Formula, Symmetry, Case, Method, Remark, Result
tetragonal Cu2BaO2, "I41/amd, no. 141", "titanium-for-barium substitution, with 25% titanium", hybrid DFT (HSE06), doubtful, theoretical largest gap near EF 0.688 eV
K2TiSnO6, P4mm, -, DFT (LDA), -, D(E) averaged from about 0.4 eV below to about 0.4 eV above EF 0.926 states/eV per atom; maximum atom-resolved spin moment 0.000 Bohr magnetons
trigonal Co2RuMo3Si3, "P3m1, no. 156", "(11-20) surface, d_slab = 5.9 Å", hybrid DFT (HSE06), doubtful: it includes the strain energy of another functional's geometry, surface energy 2.38 J m-2
monoclinic ordered Hf3.5Zr0.5N3, "Pm, no. 6", "neutral missing nitrogen atom (site 5 of 6), relative to the pure elements, supercell of 28 atoms", DFT (r2SCAN), doubtful, defect formation enthalpy ΔHf 3.68 eV
HgZn2S3, P21, "Bi substituting for Hg, 1 in 4", DFT-PBEsol, -, ΔE_sub 1.10 eV
tetragonal RhNbTaTi, "P4mm, no. 99", "(110) surface, d_slab = 9.0 Å", DFT (LDA), -, vacuum work function 4.51 eV
tetragonal Ga2CuPtSr, "P4/nmm, no. 129", -, vdW-DF3-opt1, -, D(E) averaged from about 0.4 eV below to about 0.4 eV above EF 0.461 states/eV per atom
cubic perovskite BaMoO3, Pm-3m, "Ge substituting for Mo, 25% Ge", DFT-PBEsol, -, D(E) averaged from about 0.4 eV below to about 0.4 eV above EF 0.311 states/eV per atom
monoclinic Fe5O8, "C2/m, no. 12", "(110) surface, d_slab = 14.3 Å", hybrid DFT (HSE06), "doubtful: the run may have ended in a false, metastable or unconverged electronic or spin state", D(E) averaged from about 0.2 eV below to about 0.2 eV above EF 0.094 states/eV per atom; DOS spin polarization near EF 95.12 %; maximum atom-resolved spin moment 4.158 Bohr magnetons
delafossite CuLaO2, "R-3m, no. 166", "chromium-for-copper substitution, sublattice concentration 1/8", mBEEF, "doubtful: differences from other cells or methods may come from unequal k-meshes, smearings or other settings", maximum atom-resolved spin moment 4.124 Bohr magnetons
monoclinic Cd2Cs2SPo2, "C2/m, no. 12", "(010) surface, d_slab = 7.1 Å", DFT (r2SCAN), -, theoretical band gap 1.78 eV
tetragonal CrHf2N3, "I4/mmm, no. 139", "(001) surface, d_slab = 6.6 Å", hybrid DFT (HSE06), -, theoretical band gap 0.00 eV